Computed values

DFT-r2SCAN gives cesium platinum hydride (Cs3PtH5) [P4/mbm] a magnetic moment per atom of 0.00 μ_B/atom.
rev-vdW-DF2 gives NdTe2Se [Cmcm] a ρ_calc of 6.85 g/cc, a formation energy with respect to competing phases of -24 meV atom⁻¹ and a total density of states (TDOS) at EF of 0.18 per eV per atom.
r²SCAN+rVV10 predicts that Sc2CBr2 [P3m1] has a ρ_calc of 4.38 g/cc, a formation energy with respect to competing phases of 75 meV atom⁻¹ and a cohesive energy Ec of 5.27 eV per atom.
r²SCAN+rVV10 gives the (100) surface of yttrium tin carbide (Y3SnC) [Pm-3m] a surface energy σ of 1.22 J m-2.
r²SCAN+rVV10 gives TaS2Cl2 [P-1] a ρ_calc of 4.79 g/cc, a formation energy with respect to competing phases of 28 meV atom⁻¹ and a cohesive energy Ec of 4.65 eV per atom.
DFT-r2SCAN predicts that Eu2NF2 [P-3m1] has a mean atomic volume of 15.8 Å^3/atom.
Our DFT code (PBE) predicts that Au on 3-plane BeTe on InP(110) has an n-type SBH of 0.666 eV and an interface separation work (W_sep) of 1.15 J m-2.
DFT-r2SCAN predicts that the hydrogen interstitial (H_i) in Y-Pd-Pb compound Y5Pd2Pb [I4/mcm] has a binding energy of a single interstitial H atom of 1.22 eV, an effective volume of one added hydrogen atom of -0.1 Å3 and a ΔM_tot of the cell on adding one H atom of 0.00 Bohr magnetons.
DFT-r2SCAN predicts that LaTaO4 [I41/a] has a calculated E_gap of 5.19 eV.
DFT-PBE gives the (100) surface of rock-salt LaAs [Fm-3m] an electron work function of 3.70 eV.
r²SCAN+rVV10 gives the (0001) surface of bismuth copper telluride (BiCuTe2) [P-3m1] a surface energy σ of 0.15 J m-2.
DFT-r2SCAN predicts that the (112) surface of LaCu2Si2 [I4/mmm] has a surface energy σ of 1.36 J m-2.
r²SCAN+rVV10 gives the (0001) surface of GaAlSeS2 [R-3m] an ionization potential (semilocal DFT) of 7.47 eV and a semilocal EA of 5.56 eV.
DFT-r2SCAN predicts that the Pr-Sm-Th-Al compound PrSmThAl4 [Pmmn] has a ρ_calc of 5.78 g/cc, a formation energy with respect to competing phases of 24 meV atom⁻¹ and a total density of states (TDOS) at EF of 0.53 per eV per atom.
DD-r²SCANH with spin-orbit coupling predicts that strontium aluminum niobate [P-3m1] has a minimum direct energy gap less the fundamental gap with the dielectric-dependent hybrid DD-r²SCANH of 0.00 eV.
DFT-r2SCAN gives MnP-type iron monoarsenide [Pnma] a heat of formation of -0.10 eV per atom. In experiments on it, the formation enthalpy is -43.51 kJ/mol (westerveldite, 298.15 K).
DFT-HSE06 predicts that potassium lanthanum beryllium nitride (KLaBe4N4) [P4/nbm] has a calculated minimum vertical gap between the valence and conduction bands of 3.10 eV.
VASP (PBEsol) gives As-doped Si with a dopant concentration of 3×10¹⁴/cm³ and −0.55% strain (remark: the next with an even envelope) a splitting ΔE to the next level of 7.85 meV.
DFT-r2SCAN predicts that TaPt5Si [P4/nmm] has a ρ_calc of 18.12 g/cc, a formation energy with respect to competing phases of 3 meV atom⁻¹, a cohesive energy Ec of 6.63 eV per atom and a total density of states (TDOS) at EF of 0.32 per eV per atom.
DFT-r2SCAN predicts that AlN: AlN with 1 C, 1 Si and 2 H added, and 1 Al and 1 N removed, structure 0dec74 has a relative energy (starting structure = 0) of -1.14 eV.
DFT-PBE gives diplatinum silicide [Fm-3m] a heat of formation of -0.70 eV per atom. As measured, Pt2Si (I4/mmm) has a formation enthalpy of -213 kJ/mol (298 K).
DFT-PBE gives protactinium(V) oxide [R-3m] a calculated E_gap of 2.88 eV.
learned potential, on a structure that it relaxed and DFT didn't predicts that the (113) surface of Er-Ni-Sn compound Er2NiSn6 [Amm2] has a H adsorption energy from a machine-learned potential (structure relaxed with the same potential) of -0.37 eV, a ΔE_ads of CH3 (ML potential for both geometry optimisation and energy) of 0.31 eV and a ΔE_H* − ΔE_CH3* (ML potential, structure optimized with the same potential) of -0.68 eV.
Quantum ESPRESSO (PBE, charged gate) gives the F–Si6–CH₃ slab at a strain of +1.5% and a sheet hole concentration of 17×10¹² cm⁻² a Stark shift of Eg of -48 meV.
RPBE harmonic vibrations predicts that Au3Pd/Os/Ir(111) under +0.8% strain at 90 °C has a M-CO stretch of top-site CO of 381 cm⁻¹.
DFT-r2SCAN gives the Ba-Pt-Ag compound Ba2PtAg [Fm-3m] a magnetic moment per atom of 0.00 μ_B/atom.
vdW-DF3-opt2 predicts that CsAs4O6F [P6/mmm] has a mean atomic volume of 18.9 Å^3/atom.
DFT-r2SCAN gives the Ba-Rh-Ir compound Ba2Rh3Ir [R-3m] a heat of formation of -0.15 eV per atom.
DFT-HSE06 gives thorium tin fluoride (ThSnF8) [P4bm] a calculated minimum vertical gap between the valence and conduction bands of 4.18 eV.
DFT-r2SCAN gives Rb2MoO4 [Pnma] a ρ_calc of 3.84 g/cc and a cohesive energy Ec of 4.91 eV per atom. Experiment gives Rb2MoO4 (Pnma) a density of 3.831 g/cm³ (II, orthorhombic, Pmcn setting, X-ray powder diffraction).
r²SCAN+rVV10 gives antiperovskite Ti3InN a magnetic moment per atom of 0.00 μ_B/atom.
DFT-r2SCAN gives potassium zinc oxide (K6Zn2O5) [P42/mnm] a heat of formation of -1.42 eV per atom.